DFT results

With r2SCAN, we obtain for AuPd (I4$_{1}$/amd) (constrained to the PtPd lattice) a density of states within about 0.2 eV of the Fermi energy of 0.569 states/eV per atom, a Drude plasma energy ħω_p averaged over directions of 5.089 eV, a ħω_p,ab of 5.135 eV, an unscreened plasma frequency along c of 4.995 eV, a ρ × λ (directional average) of 15.41 10⁻¹⁶ Ω m² and a product of resistivity and electron mean free path in the ab plane of 15.46 10⁻¹⁶ Ω m².
Calculations on Pd$_{2}$Ag$_{2}$Al (I4/mmm) with r2SCAN+SOC yield a density of states within about 0.2 eV of the Fermi energy of 0.250 states/eV per atom.
With MS2, we obtain for TiIr (Cmmm) a density of states within about 0.2 eV of the Fermi energy of 0.647 states/eV per atom and an average electron speed at the Fermi level of 3.634 10⁵ m/s.
With rVV10, we obtain for TaN$_{2}$F$_{4}$ (P$\bar{1}$) (-3% axial strain in the [001] direction) a density of states within about 0.2 eV of the Fermi energy of 0.684 states/eV per atom, an elastic strain energy of 0.640 meV/atom and an axial stress under uniaxial loading (tensile positive) of -0.434 GPa.
Calculations on MoIrSi (Imma) (constrained to the MoIrAl lattice) with HISS yield a density of states within about 0.2 eV of the Fermi energy of 0.419 states/eV per atom.
With HSE06, we obtain for BaLa (Cmmm) a density of states within about 0.2 eV of the Fermi energy of 1.350 states/eV per atom, an average electron speed at the Fermi level of 2.866 10⁵ m/s, a modulus of rigidity (Hill average) of 8.35 GPa, a Hill-averaged Young's modulus of 21.28 GPa, a Voigt-Reuss-Hill Poisson ratio ν$_{VRH}$ of 0.274 and a polycrystalline longitudinal sound velocity of 2.391 km/s.
Calculations on Pt2Se3Te (P3m1) (at 2 GPa) with r2SCAN+rVV10 yield a density of states within about 0.2 eV of the Fermi energy of 0.276 states/eV per atom.
Calculations on NbMo$_{4}$Pt$_{2}$Rh (P$\bar{4}$m2) with r2SCAN yield a density of states within about 0.2 eV of the Fermi energy of 0.604 states/eV per atom.
With r2SCAN, we obtain for ZrRu$_{4}$Ga$_{3}$ (P4/mmm) a density of states within about 0.2 eV of the Fermi energy of 0.735 states/eV per atom.
Calculations on MgYZn$_{4}$ (Immm) with r2SCAN yield a density of states within about 0.2 eV of the Fermi energy of 0.397 states/eV per atom.
With HISS, we obtain for CuAl$_{6}$Ge$_{2}$ (P$\bar{6}$2m) a density of states within about 0.2 eV of the Fermi energy of 0.326 states/eV per atom.
With r2SCAN, we obtain for Pt8NiPd (P4/m) (-0.8% biaxial strain in the (001) plane) (remark: doubtful: the cells may be in different spin or electronic states, so their differences needn't come from the stated change) a density of states within about 0.2 eV of the Fermi energy of 1.215 states/eV per atom, a degree of spin polarisation around E$_{F}$ of -9.77 %, a highest spin magnetic moment among all atomic sites of 1.107 μ_B, an elastic strain energy of -0.298 meV/atom and a mean in-plane stress (negative in compression) of -1.958 GPa.
Calculations on NiSnSb (R-3m) with LDA yield a density of states within about 0.2 eV of the Fermi energy of 0.527 states/eV per atom.
With SCAN, we obtain for BaMg2Cu (R3m) a density of states within about 0.2 eV of the Fermi energy of 0.662 states/eV per atom and an average electron speed at the Fermi level of 4.968 10⁵ m/s.
Calculations on Nb$_{2}$VMo (Fm$\bar{3}$m) with optB86b-vdW yield a density of states within about 0.2 eV of the Fermi energy of 1.257 states/eV per atom and an average electron speed at the Fermi level of 4.874 10⁵ m/s.
With r2SCAN, we obtain for Ba$_{2}$CuN$_{2}$ (I4/mmm) (constrained to the Ca$_{2}$CuN$_{2}$ lattice) a density of states within about 0.2 eV of the Fermi energy of 0.317 states/eV per atom, a Drude plasma energy ħω_p averaged over directions of 4.499 eV, a ħω_p,ab of 5.348 eV, an unscreened plasma frequency along c of 1.875 eV, a ρ × λ (directional average) of 15.67 10⁻¹⁶ Ω m² and a product of resistivity and electron mean free path in the ab plane of 11.44 10⁻¹⁶ Ω m².